compound	symmetry	case	method	result
InPd2Sr	Pmma	-	rMS-RPBEl	DOS near EF (about ±0.2 eV) 0.406 states/eV per atom
P2Rh2Y	P4/nmm	under uniaxial strain of -2% in the [001] direction	r²SCAN	DOS near EF (about ±0.2 eV) 0.511 states/eV per atom; E_strain 3.947 meV atom⁻¹; uniaxial tensile stress (negative in compression) -3.906 GPa
Pt3Pd4	R3	on the lattice of Pt3Ni4	AM05	DOS near EF (about ±0.2 eV) 1.567 states/eV per atom
Au3InMn	P21/m	-	r2SCAN+rVV10	DOS near EF (about ±0.2 eV) 0.289 states/eV per atom; spin polarization P close to the Fermi level -13.95 %; maximum atom-resolved spin moment 4.342 μB